Calculated properties

We ran DFT-PBEsol on monoclinic Cd3 Li1 O4 Rb1 [Cm, monoclinic] (remark: doubtful: two programs disagree under PBEsol) and found that its m$_{h}$* (harmonic average over directions) is 0.734 m_e.
We ran mBJ on orthorhombic Hg2 Mg1 Se2 Te1 [Imm2, orthorhombic] and found that its m$_{h}$* (harmonic average over directions) is 0.271 m_e.